First-principles data

| formula | case | method | remark | result |
|---|---|---|---|---|
| low-density a-InGaZnO4 (ρ = 5.53 g/cm³) | Zn atom (bonded to 3 O; to 4 O without the defect; 3.23 Å from the defect) at an O vacancy holding one H (charge +1; as H on metal; the missing O was bonded to 2 In and 1 Ga; nearest metals In at 2.0 Å, In at 2.2 Å, Ga at 2.9 Å, Ga at 3.1 Å and Zn at 3.2 Å) | HSE06 on r2SCAN geometries | such values missed their lab check; a learned potential made the glass | ⁶⁷Zn quadrupolar coupling constant C_Q 50.0 MHz |
| In-Ga-Zn oxide (amorphous, 1:1:4 metal atomic ratio) | Zn atom (bonded to 4 O; 3.04 Å from the defect) at interstitial H (charge -1; as H on metal; nearest metals In at 1.8 Å, In at 2.0 Å, Zn at 3.0 Å, Zn at 3.0 Å and Zn at 3.2 Å) | HSE06 on r2SCAN geometries | such values missed their lab check; a learned potential made the glass; usually not the lowest form at this charge; includes a lasting rearrangement of the glass | ⁶⁷Zn quadrupolar coupling constant C_Q -10.0 MHz |
| amorphous In-Ga-Zn oxide (In:Ga:Zn = 1:3:6) | Zn atom (bonded to 4 O at 1.93 to 2.02 Å), defect-free, quenched sample 4 | r2SCAN | such values missed their lab check; a learned potential made the glass | ⁶⁷Zn quadrupolar coupling constant C_Q 19.9 MHz; electric-field-gradient (EFG) asymmetry η 0.74 |
| amorphous GaZnO_x (Ga/Zn = 1/5) | Zn atom (neighbours O at 1.96, 2.02 and 2.15 Å; H at 1.62 Å; nearest metal Zn at 2.81 Å; 1.62 Å from the defect) at interstitial H (charge -1; as H on metal; nearest metals Zn at 1.6 Å, Zn at 1.7 Å, Zn at 2.2 Å, Zn at 2.8 Å and Zn at 3.2 Å) | HSE06 on r2SCAN geometries | such values missed their lab check; a learned potential made the glass; usually not the lowest form at this charge; includes a lasting rearrangement of the glass | ⁶⁷Zn quadrupolar coupling constant C_Q -21.1 MHz; electric-field-gradient (EFG) asymmetry η 0.65 |
| In-Ga-Zn oxide (amorphous, 5:1:3 metal atomic ratio) | Zn atom (bonded to 4 O; 3.60 Å from the defect) at interstitial H (charge +1; as a hydroxyl; nearest metals In at 2.5 Å, In at 2.5 Å, In at 3.0 Å, In at 3.0 Å and In at 3.0 Å) | LAK on r2SCAN geometries | such values missed their lab check; a learned potential made the glass | ⁶⁷Zn quadrupolar coupling constant C_Q -22.9 MHz |
| amorphous InZnO_x (In/Zn = 1/3) | Zn atom (bonded to 4 O at 1.94 to 2.03 Å) (the lower in coupling of 2 such), defect-free, melt-quenched sample 1 | r2SCAN with semicore states | such values missed their lab check; a learned potential made the glass | ⁶⁷Zn quadrupolar coupling constant C_Q -18.0 MHz |
| In-Ga-Zn oxide (amorphous, 4:2:3 metal atomic ratio) | Zn atom (bonded to 4 O; 2.38 Å from the defect) at interstitial H (charge -1; as H on metal; nearest metals In at 1.8 Å, In at 2.2 Å, Zn at 2.4 Å, In at 2.5 Å and In at 3.1 Å) | HSE06 on r2SCAN geometries | such values missed their lab check; a learned potential made the glass; usually not the lowest form at this charge; the sign means little, as η is near 1 | ⁶⁷Zn quadrupolar coupling constant C_Q -21.0 MHz |
| In-Ga-Zn oxide (amorphous, 5:1:6 metal atomic ratio) | Zn atom (bonded to 4 O; 2.89 Å from the defect) at an O vacancy holding one H (charge -1; as H on metal; the missing O was bonded to 3 In; nearest metals In at 1.9 Å, In at 2.2 Å, In at 2.4 Å, In at 2.5 Å and Ga at 3.6 Å) | LAK on r2SCAN geometries | such values missed their lab check; a learned potential made the glass; it may ionize in a larger cell; metals trap two of the electrons, and in HSE06 such forms are almost never as stable as charge +1; includes a lasting rearrangement of the glass | ⁶⁷Zn quadrupolar coupling constant C_Q -10.4 MHz |
| In-Ga-Zn oxide (amorphous, 1:3:2 metal atomic ratio) | Zn atom (bonded to 5 O; 3.94 Å from the defect) at an O vacancy holding one H (charge -1; as H on metal; the missing O was bonded to 1 In and 2 Ga; nearest metals Ga at 1.8 Å, Ga at 2.0 Å, Ga at 2.8 Å, In at 3.0 Å and Zn at 3.3 Å) | LAK on r2SCAN geometries | such values missed their lab check; a learned potential made the glass; metals trap two of the electrons, and in HSE06 such forms are almost never as stable as charge +1; includes a lasting rearrangement of the glass | ⁶⁷Zn quadrupolar coupling constant C_Q -14.1 MHz |
| In-Ga-Zn oxide (amorphous, 1:4:1 metal atomic ratio) | Zn atom (bonded to 4 O; 3.51 Å from the defect) at interstitial H (charge -1; as H on metal; nearest metals Ga at 1.6 Å, Ga at 2.5 Å, In at 2.7 Å, Ga at 2.9 Å and Ga at 3.4 Å) | r2SCAN | such values missed their lab check; a learned potential made the glass; usually not the lowest form at this charge | ⁶⁷Zn quadrupolar coupling constant C_Q -26.2 MHz; electric-field-gradient (EFG) asymmetry η 0.85 |
| amorphous In-Zn oxide (In:Zn = 1:1) | Zn atom (bonded to 4 O at 1.92 to 2.03 Å) (the lower in coupling of 2 such), defect-free, quenched sample 3 | LAK on r2SCAN geometries | such values missed their lab check; a learned potential made the glass | ⁶⁷Zn quadrupolar coupling constant C_Q -12.6 MHz |
| In-Ga-Zn oxide (amorphous, 2:1:2 metal atomic ratio) | Zn atom (bonded to 4 O; 3.30 Å from the defect) at interstitial H (charge -1; as a hydroxyl; nearest metals Zn at 2.4 Å, In at 2.5 Å, Zn at 2.7 Å, Zn at 2.7 Å and In at 2.9 Å) | r2SCAN | such values missed their lab check; a learned potential made the glass; metals trap two of the electrons, and in HSE06 such forms are almost never as stable as charge +1; includes a lasting rearrangement of the glass | ⁶⁷Zn quadrupolar coupling constant C_Q 28.4 MHz; electric-field-gradient (EFG) asymmetry η 0.74 |